At the HSE06 level, orthorhombic Li2HgBr4 in No. 39 shows a formation energy from the elements of -1.24 eV per atom.

According to r2SCAN+rVV10, rhombohedral ScRh2Ga4 in No. 166 has a formation energy from the elements of -0.71 eV per atom.

According to PBEsol, monoclinic Sr2PtZn in No. 11 has a formation energy from the elements of -0.55 eV per atom.

At the r2SCAN+SOC level, rhombohedral Mg2ScN in No. 166 shows a formation energy from the elements of -0.38 eV per atom.

At the SevenNet-0+D3(BJ) (machine-learned potential) level, monoclinic BaSrCuAsO in No. 8 shows a formation energy from the elements of -1.43 eV per atom.

According to AM05, tetragonal Ti2MnRh2PdGa2 in No. 115 (remark: doubtful: it includes the strain energy of another functional's geometry) has a formation energy from the elements of -0.73 eV per atom.

According to HSE06, hexagonal AgZrPd2 in No. 194 has a formation energy from the elements of -0.51 eV per atom.

According to mBEEF, KPN2 in Fd-3m has a formation energy from the elements of -0.71 eV per atom.

According to mBEEF, rhombohedral Ti2Cr2C3 in No. 160 (remark: doubtful: it includes the strain energy of another functional's geometry) has a formation energy from the elements of -0.27 eV per atom.

According to HSE06, orthorhombic Ga4AsTe3 in No. 65 (remark: doubtful: it includes the strain energy of another functional's geometry) has a formation energy from the elements of -0.20 eV per atom.

According to HSE06, SrYMg4Ir2 in Amm2 has a formation energy from the elements of -0.39 eV per atom.

According to PBEsol, monoclinic Ag2AlInO4 in No. 10 has a formation energy from the elements of -1.49 eV per atom.

According to PBEsol, rhombohedral CaSn2 in No. 166 has a formation energy from the elements of -0.51 eV per atom.

According to r2SCAN+rVV10, Y2IrCu3 in R-3m has a formation energy from the elements of -0.42 eV per atom.

At the LDA level, triclinic C50H48N6S2 in No. 2 (remark: doubtful: it includes the strain energy of another functional's geometry) shows a formation energy from the elements of -0.02 eV per atom.

According to MACE-MPA-0 (machine-learned potential), hexagonal TaNbIr6 in No. 187 has a formation energy from the elements of -0.59 eV per atom.

At the PBEsol level, tetragonal HfZr4Ag in No. 123 shows a formation energy from the elements of -0.04 eV per atom.

According to r2SCAN, tetragonal ZnCrSi4O10 in No. 130 has a formation energy from the elements of -2.66 eV per atom.

At the HSE06 level, trigonal CsSnBiBr6 in No. 149 shows a formation energy from the elements of -1.14 eV per atom.

At the revTPSS level, monoclinic BiNbO4 (bismuth orthoniobate) in No. 13 (remark: doubtful: it includes the strain energy of another functional's geometry) shows a formation energy from the elements of -2.01 eV per atom.

According to MACE-MPA-0 (machine-learned potential), Cu2Co2Al7 in C2/m has a formation energy from the elements of -0.30 eV per atom.

According to rev-vdW-DF2, trigonal Zr2Hf2PtSe10 in No. 156 has a formation energy from the elements of -1.16 eV per atom.

According to r2SCAN, tetragonal Sr2MnNbO6 in No. 87 has a formation energy from the elements of -3.02 eV per atom.

According to MS0, orthorhombic In8P3Sb5 in No. 21 (remark: doubtful: it includes the strain energy of another functional's geometry) has a formation energy from the elements of 0.12 eV per atom.